At the TASK level, O vacancy near the amorphous HfO2/amorphous In3GaZn2O8 interface (layer: amorphous In3GaZn2O8, distance from interface 1: 6.4 Å, bonded atoms: 1 Ga + 2 In + 1 Zn) (remark: one site in one model; not converged with the cell's size; a lower structure may be missing; the same calculation in HSE06 missed its lab check) shows an effective correlation energy U_eff at charge state +1 of -1.71 eV.